formula  space group  system  observed  method  remark  conduction-band effective mass [m₀]
Hf2 O6 Pb1 Sn1  No. 38  biaxially strained by +2% in the (010) plane  -  GGA-PBE  -  0.37
Be2 H6 Zn1  No. 21  -  -  mBJ  doubtful  0.77
rhombohedral aluminum carbide  -  biaxially strained by +0.8% in the (0001) plane  -  PBE+D3  -  0.34
Ge2 O8 Si1 Sn1  No. 12  C2/m-ordered, unlike-pair fraction 33%  -  RPBE  -  0.27
Ge3 N8 Si2 Sn1  No. 44  -  -  SCAN  -  0.24
scandium thiophosphate  No. 82  -  -  GGA-PBEsol  -  1.49
ordered SnS1.25Se0.75  No. 156  -  -  GLLB-SC  -  0.35
beta-Si3N4  P63/m  at 5 GPa  Si3N4 (amorphous): electron mass = 0.5 m_e (film, approximate value)  r²SCAN  -  0.49
Li2 N2 O3 S3  No. 5  -  -  LDA  doubtful: the gap is so narrow that the bands may be inverted  1.08
Sr2BiVO6  I4/m  -  -  GGA-PBE  doubtful  2.68
Bi1 Cl12 Cs4 Ta1  No. 166  -  -  GGA-PBE  doubtful  4.61
Ge1 Hf1 O4  No. 14  -  -  GGA-PBE  -  0.41
Cd5 S5 Se1 Zn1  No. 3  under uniaxial strain of +1.5% in the [001] direction  -  LDA  -  0.09
germanium nitride  No. 220  biaxially strained by -2.25% in the (110) plane  -  rev-vdW-DF2  -  0.22
Al1 Ga1 O6 Y2  No. 187  -  -  GGA-PBEsol  -  0.44
Ge2SeTe  Cm  -  -  GLLB-SC  doubtful  0.22